First-principles data

When the (100) BaCu2P2 surface (P4/nmm, tetragonal) (film 8.5 angstroms in thickness) is calculated with PBEsol+D3(BJ), the mean density of states in a window of roughly ±0.2 eV centred on E_F is 0.444 states/eV per atom. When Hf6PdSb (Pm-3) is calculated with DFT (r2SCAN), the theoretical density is 13.10 g/cm³, the mean nearest-neighbor separation is 2.778 Å, the unit-cell edge length a is 5.482 Å and the mean nearest-neighbour (NN) distance of hafnium for a coordination number of 14 is 3.186 Å. We ran DFT (r2SCAN) on HgZnSeTe (R3m, rhombohedral) and found that its unit-cell edge length a is 4.348 Å and its lattice constant c is 42.51 Å. We ran DFT (PBEsol) on the (11-20) Fe2Co surface (P-6m2, hexagonal) (film 4.9 angstroms in thickness) (remark: doubtful) and found that its total magnetic moment per atom is 1.85 μB/atom.